| compound | space group | case | method | remark | result |
|---|---|---|---|---|---|
| Os | P63/mmc | free-standing 1.73 nm thick (0001) film, 8 atomic layers, 300 K, current along [11-20] | RPBE on rescaled r²SCAN geometries | not checked against measurements | width-normalized ballistic conductance at ΔEF = -0.2 eV 27.3 G₀/nm; width-normalized ballistic conductance at ΔEF = -0.1 eV 28.7 G₀/nm; width-normalized ballistic conductance at ΔEF = +0.1 eV 30.1 G₀/nm; width-normalized ballistic conductance at ΔEF = +0.2 eV 30.6 G₀/nm |
| cubic ScAl3 | #221 | freestanding 1.02 nm (100) film, 5 atomic layers thick, Al-terminated top and bottom, top side covered with 6 ordered H adatoms per nm², current in the [011] direction at 300 K | r²SCAN | not checked against measurements | width-normalized ballistic conductance at ΔEF = -0.2 eV 6.15 G₀/nm; width-normalized ballistic conductance at ΔEF = -0.1 eV 7.08 G₀/nm; width-normalized ballistic conductance at ΔEF = +0.1 eV 7.82 G₀/nm; width-normalized ballistic conductance at ΔEF = +0.2 eV 7.85 G₀/nm |
| Rh | Fm-3m | free-standing 1.14 nm thick (100) film, 6 atomic layers, with 6.9 O atoms/nm² adsorbed in an ordered layer on the top face, 300 K, current along [011] | PBEsol on rescaled r²SCAN geometries | not checked against measurements | ballistic conductance per unit width G/W 19.3 G₀/nm; ballistic conductance per unit area 1.32 ×10¹⁵ S/m²; ballistic conductance per unit area relative to bulk 0.566; σ/σ_bulk (same constant τ) 0.360; ballistic conductance normalised by that of the bare film for the same transport direction 0.704 |
| IrAl | Pm-3m | free-standing 1.06 nm thick (110) film, 5 atomic layers, with 7.9 F atoms/nm² adsorbed in an ordered layer on the top face, 300 K, current along [1-10] | PBEsol on rescaled r²SCAN geometries | not checked against measurements | width-normalized ballistic conductance at ΔEF = -0.2 eV 5.42 G₀/nm; width-normalized ballistic conductance at ΔEF = -0.1 eV 5.17 G₀/nm; width-normalized ballistic conductance at ΔEF = +0.1 eV 4.72 G₀/nm; width-normalized ballistic conductance at ΔEF = +0.2 eV 4.19 G₀/nm |
| cubic AlNi | #221 | freestanding 2.23 nm (110) film, 11 monolayers, 300 K, transport along [1-10] | r²SCAN | not checked against measurements | width-normalized ballistic conductance at ΔEF = -0.2 eV 25.0 G₀/nm; width-normalized ballistic conductance at ΔEF = -0.1 eV 25.8 G₀/nm; width-normalized ballistic conductance at ΔEF = +0.1 eV 25.5 G₀/nm; width-normalized ballistic conductance at ΔEF = +0.2 eV 25.7 G₀/nm |
| cubic TiN | #225 | freestanding 1.1 nm (111) film, conduction along [1-21] at 300 K, 9 layers of atoms, each face ending in titanium | r²SCAN | not checked against measurements; magnetic here, unlike the bulk, perhaps spuriously | ballistic conductance per unit width G/W 8.16 G₀/nm; ballistic conductance per unit area 0.575 ×10¹⁵ S/m²; ballistic conductance per unit area relative to bulk 0.448; σ/σ_bulk (same constant τ) 0.204; relative contribution of the majority spin channel to the total ballistic conductance 44 % |
| tetragonal MoSi2 | #139 | freestanding 1.17 nm (001) film, 9 atomic layers thick, terminated on each side by Si 1.29 Å above the next Mo plane before relaxation, current in the [110] direction at 300 K | PBEsol on rescaled r²SCAN geometries | not checked against measurements | width-normalized ballistic conductance at ΔEF = -0.2 eV 7.45 G₀/nm; width-normalized ballistic conductance at ΔEF = -0.1 eV 3.68 G₀/nm; width-normalized ballistic conductance at ΔEF = +0.1 eV 5.69 G₀/nm; width-normalized ballistic conductance at ΔEF = +0.2 eV 7.44 G₀/nm |
| cubic CoSi2 | #225 | freestanding 0.71 nm (100) film, 5 atomic layers thick, Si-terminated top and bottom, top side covered with 7.1 ordered O adatoms per nm², current in the [001] direction at 300 K | r²SCAN | not checked against measurements | width-normalized ballistic conductance at ΔEF = -0.2 eV 6.31 G₀/nm; width-normalized ballistic conductance at ΔEF = -0.1 eV 6.10 G₀/nm; width-normalized ballistic conductance at ΔEF = +0.1 eV 5.68 G₀/nm; width-normalized ballistic conductance at ΔEF = +0.2 eV 5.71 G₀/nm |
| orthorhombic TiSi2 | #70 | freestanding 1.98 nm (111) film, a < b < c setting, 32 atomic planes, Si-terminated top and bottom, as-cut spacing of 0.28 Å to the next Si plane, 300 K, I ∥ [1-10] | PBEsol on rescaled r²SCAN geometries | not checked against measurements; partly reconstructed from the ideal cut | width-normalized ballistic conductance at ΔEF = -0.2 eV 12.8 G₀/nm; width-normalized ballistic conductance at ΔEF = -0.1 eV 12.4 G₀/nm; width-normalized ballistic conductance at ΔEF = +0.1 eV 9.91 G₀/nm; width-normalized ballistic conductance at ΔEF = +0.2 eV 8.69 G₀/nm |
| cubic AlRu | #221 | freestanding 3.13 nm (100) film, conduction along [011] at 300 K, 21 layers of atoms, each face ending in aluminum | PBEsol on rescaled r²SCAN geometries | not checked against measurements | width-normalized ballistic conductance at ΔEF = -0.2 eV 54.4 G₀/nm; width-normalized ballistic conductance at ΔEF = -0.1 eV 50.8 G₀/nm; width-normalized ballistic conductance at ΔEF = +0.1 eV 41.0 G₀/nm; width-normalized ballistic conductance at ΔEF = +0.2 eV 35.2 G₀/nm |
| hexagonal MoP | #187 | freestanding 0.8 nm (0001) film, 5 atomic layers thick, Mo-terminated top and bottom, top side covered with 5.5 ordered H adatoms per nm², current in the [11-20] direction at 300 K | r²SCAN | not checked against measurements; magnetic here, unlike the bulk, perhaps spuriously; functionals differ widely on its moments | ballistic conductance per unit width G/W 5.63 G₀/nm; ballistic conductance per unit area 0.549 ×10¹⁵ S/m²; ballistic conductance per unit area relative to bulk 0.916; σ/σ_bulk (same constant τ) 0.418; relative contribution of the majority spin channel to the total ballistic conductance 36 %; ballistic conductance normalised by that of the bare film for the same transport direction 0.792 |
| PtAl | P213 | free-standing 1.71 nm thick (100) film, 14 atomic layers, both faces Al/Pt-terminated and cut 0.92 Å above the next Al/Pt layer, 300 K, current along the more conductive in-plane <100> axis | PBEsol + non-self-consistent spin-orbit coupling on rescaled r²SCAN geometries | not checked against measurements | ballistic conductance per unit width G/W 4.73 G₀/nm; ballistic conductance per unit area 0.215 ×10¹⁵ S/m²; ballistic conductance per unit area relative to bulk 1.09; σ/σ_bulk (same constant τ) 1.12 |
| tetragonal WSi2 | #139 | freestanding 0.91 nm (110) film, 4 monolayers, 300 K, transport along [1-1-1] | PBEsol + non-self-consistent spin-orbit coupling on rescaled r²SCAN geometries | not checked against measurements | width-normalized ballistic conductance at ΔEF = -0.2 eV 8.42 G₀/nm; width-normalized ballistic conductance at ΔEF = -0.1 eV 7.69 G₀/nm; width-normalized ballistic conductance at ΔEF = +0.1 eV 4.89 G₀/nm; width-normalized ballistic conductance at ΔEF = +0.2 eV 4.79 G₀/nm |
| cubic Mo | #229 | freestanding 1.1 nm (100) film, 7 atomic layers thick, top surface covered by an ordered hydrogen overlayer at 10.1 atoms nm⁻², T = 300 K, current ∥ [001] | r²SCAN | not checked against measurements | ballistic conductance per unit width G/W 12.9 G₀/nm; ballistic conductance per unit area 0.907 ×10¹⁵ S/m²; ballistic conductance per unit area relative to bulk 0.737; σ/σ_bulk (same constant τ) 0.396 |
| cubic Ta | #229 | freestanding 3.04 nm (110) film, 13 monolayers, 300 K, transport along [1-1-1] | PBEsol on rescaled r²SCAN geometries | not checked against measurements; a lower magnetic state may have been missed | ballistic conductance per unit width G/W 55.5 G₀/nm; ballistic conductance per unit area 1.43 ×10¹⁵ S/m²; ballistic conductance per unit area relative to bulk 0.791; σ/σ_bulk (same constant τ) 0.656 |
| hexagonal Pd2Si | #189 | freestanding 0.9 nm (0001) film, 5 atomic layers thick, each surface Pd/Si-terminated and cut 1.75 Å above the underlying Pd/Si layer, T = 300 K, current in the [11-20] direction | RPBE on rescaled r²SCAN geometries | not checked against measurements | width-normalized ballistic conductance at ΔEF = -0.2 eV 4.82 G₀/nm; width-normalized ballistic conductance at ΔEF = -0.1 eV 3.23 G₀/nm; width-normalized ballistic conductance at ΔEF = +0.1 eV 4.49 G₀/nm; width-normalized ballistic conductance at ΔEF = +0.2 eV 5.18 G₀/nm |
| hexagonal TaN | #187 | freestanding 0.73 nm (11-20) film, 5 monolayers, 300 K, transport along [0001] | RPBE on rescaled r²SCAN geometries | not checked against measurements; functionals differ widely on its moments; very sensitive to the Fermi level | width-normalized ballistic conductance at ΔEF = -0.2 eV 5.78 G₀/nm; width-normalized ballistic conductance at ΔEF = -0.1 eV 5.72 G₀/nm; width-normalized ballistic conductance at ΔEF = +0.1 eV 4.10 G₀/nm; width-normalized ballistic conductance at ΔEF = +0.2 eV 4.52 G₀/nm |
| cubic Al | #225 | freestanding 3.91 nm (111) film, 17 monolayers, 300 K, transport along [10-1] | RPBE on rescaled r²SCAN geometries | not checked against measurements | width-normalized ballistic conductance at ΔEF = -0.2 eV 60.6 G₀/nm; width-normalized ballistic conductance at ΔEF = -0.1 eV 60.7 G₀/nm; width-normalized ballistic conductance at ΔEF = +0.1 eV 60.3 G₀/nm; width-normalized ballistic conductance at ΔEF = +0.2 eV 60.5 G₀/nm |
| hexagonal Ru | #194 | freestanding 0.47 nm (10-10) film, 4-atomic-layer slab, Ru termination on both sides, each cut 0.78 Å above the adjacent layer, 300 K, current ∥ [1-210] | RPBE on rescaled r²SCAN geometries | not checked against measurements | ballistic conductance per unit width G/W 8.90 G₀/nm; ballistic conductance per unit area 1.46 ×10¹⁵ S/m²; ballistic conductance per unit area relative to bulk 1.01; σ/σ_bulk (same constant τ) 0.643 |
| cubic Ir | #225 | freestanding 1.09 nm (110) film, 8 atomic layers thick, top surface covered by an ordered hydrogen overlayer at 9.5 atoms nm⁻², T = 300 K, current ∥ [001] | PBEsol + non-self-consistent spin-orbit coupling on rescaled r²SCAN geometries | not checked against measurements | ballistic conductance per unit width G/W 13.9 G₀/nm; ballistic conductance per unit area 0.993 ×10¹⁵ S/m²; ballistic conductance per unit area relative to bulk 0.510; σ/σ_bulk (same constant τ) 0.222 |
| cubic Au | #225 | freestanding 0.62 nm (100) film, 3 monolayers, 300 K, transport along [001] | RPBE on rescaled r²SCAN geometries | not checked against measurements | ballistic conductance per unit width G/W 7.51 G₀/nm; ballistic conductance per unit area 0.924 ×10¹⁵ S/m²; ballistic conductance per unit area relative to bulk 1.10; σ/σ_bulk (same constant τ) 1.08 |
| CoAl | Pm-3m | free-standing 0.42 nm thick (100) film, 3 atomic layers, both faces Al-terminated, 300 K, current along [011] | r²SCAN on rescaled PBEsol geometries | not checked against measurements | ballistic conductance per unit width G/W 5.06 G₀/nm; ballistic conductance per unit area 0.927 ×10¹⁵ S/m²; ballistic conductance per unit area relative to bulk 2.44; σ/σ_bulk (same constant τ) 3.72; relative contribution of the majority spin channel to the total ballistic conductance 87 % |
| orthorhombic PtSi | #62 | freestanding 0.54 nm (010) film, 3 monolayers, 300 K, transport along [100] | PBEsol + non-self-consistent spin-orbit coupling on rescaled r²SCAN geometries | not checked against measurements | width-normalized ballistic conductance at ΔEF = -0.2 eV 4.20 G₀/nm; width-normalized ballistic conductance at ΔEF = -0.1 eV 4.44 G₀/nm; width-normalized ballistic conductance at ΔEF = +0.1 eV 3.46 G₀/nm; width-normalized ballistic conductance at ΔEF = +0.2 eV 3.61 G₀/nm |
| hexagonal VSi2 | #180 | freestanding 0.84 nm (0001) film, 4 monolayers, 300 K, transport along [10-10] | RPBE on rescaled r²SCAN geometries | not checked against measurements | ballistic conductance per unit width G/W 3.70 G₀/nm; ballistic conductance per unit area 0.336 ×10¹⁵ S/m²; ballistic conductance per unit area relative to bulk 0.819; σ/σ_bulk (same constant τ) 1.04; relative contribution of the majority spin channel to the total ballistic conductance 38 % |
| hexagonal WC | #187 | freestanding 1.26 nm (10-10) film, 10-atomic-layer slab, asymmetrically terminated, topmost layer C, 300 K, J ∥ [1-210] | r²SCAN | not checked against measurements; magnetic here, unlike the bulk, perhaps spuriously; functionals differ widely on its moments; another spin state competes | width-normalized ballistic conductance at ΔEF = -0.2 eV 13.5 G₀/nm; width-normalized ballistic conductance at ΔEF = -0.1 eV 12.3 G₀/nm; width-normalized ballistic conductance at ΔEF = +0.1 eV 10.1 G₀/nm; width-normalized ballistic conductance at ΔEF = +0.2 eV 8.67 G₀/nm |
| cubic Cu | #225 | freestanding 0.76 nm (110) film, 6 atomic layers thick, top surface covered by an ordered oxygen overlayer at 5.5 atoms nm⁻², T = 300 K, current ∥ [1-10] | RPBE on rescaled r²SCAN geometries | not checked against measurements | width-normalized ballistic conductance at ΔEF = -0.2 eV 4.94 G₀/nm; width-normalized ballistic conductance at ΔEF = -0.1 eV 6.58 G₀/nm; width-normalized ballistic conductance at ΔEF = +0.1 eV 6.25 G₀/nm; width-normalized ballistic conductance at ΔEF = +0.2 eV 6.44 G₀/nm |
| orthorhombic IrSi | #62 | freestanding 1.11 nm (100) film, 12 atomic layers thick, terminated on each side by Si 1.00 Å above the next Ir plane before relaxation, current in the [010] direction at 300 K | RPBE on rescaled r²SCAN geometries | not checked against measurements | ballistic conductance per unit width G/W 8.58 G₀/nm; ballistic conductance per unit area 0.593 ×10¹⁵ S/m²; ballistic conductance per unit area relative to bulk 0.878; σ/σ_bulk (same constant τ) 0.637 |
| Co | P63/mmc | free-standing 0.2 nm thick (0001) film, 1 atomic layer, 300 K, current along [1-100] | RPBE on rescaled PBEsol geometries | not checked against measurements | width-normalized ballistic conductance at ΔEF = -0.2 eV 7.09 G₀/nm; width-normalized ballistic conductance at ΔEF = -0.1 eV 7.30 G₀/nm; width-normalized ballistic conductance at ΔEF = +0.1 eV 8.05 G₀/nm; width-normalized ballistic conductance at ΔEF = +0.2 eV 7.97 G₀/nm |
| NiSi | Pnma | free-standing 0.67 nm thick (010) film, 4 atomic layers, with 3.5 O atoms/nm² adsorbed in an ordered layer on the top face, 300 K, current along [100] | r²SCAN | not checked against measurements | ballistic conductance per unit width G/W 3.37 G₀/nm; ballistic conductance per unit area 0.391 ×10¹⁵ S/m²; ballistic conductance per unit area relative to bulk 0.604; σ/σ_bulk (same constant τ) 0.299; ballistic conductance normalised by that of the bare film for the same transport direction 0.573 |
| Pt | Fm-3m | free-standing 0.45 nm thick (111) film, 2 atomic layers, 300 K, current along [10-1] | PBEsol + non-self-consistent spin-orbit coupling | not checked against measurements | width-normalized ballistic conductance at ΔEF = -0.2 eV 9.92 G₀/nm; width-normalized ballistic conductance at ΔEF = -0.1 eV 10.0 G₀/nm; width-normalized ballistic conductance at ΔEF = +0.1 eV 9.74 G₀/nm; width-normalized ballistic conductance at ΔEF = +0.2 eV 8.72 G₀/nm |
| cubic Nb | #229 | freestanding 1.17 nm (110) film, 5 monolayers, 300 K, transport along [001] | PBEsol on rescaled r²SCAN geometries | not checked against measurements | width-normalized ballistic conductance at ΔEF = -0.2 eV 28.1 G₀/nm; width-normalized ballistic conductance at ΔEF = -0.1 eV 26.7 G₀/nm; width-normalized ballistic conductance at ΔEF = +0.1 eV 24.5 G₀/nm; width-normalized ballistic conductance at ΔEF = +0.2 eV 23.1 G₀/nm |
| tetragonal TiAl3 | #139 | freestanding 0.46 nm (112) film, D022 structure, 2 atomic layers, 300 K, current along [1-10] | RPBE on rescaled r²SCAN geometries | not checked against measurements; functionals differ widely on its moments | ballistic conductance per unit width G/W 2.25 G₀/nm; ballistic conductance per unit area 0.377 ×10¹⁵ S/m²; ballistic conductance per unit area relative to bulk 0.787; σ/σ_bulk (same constant τ) 0.569 |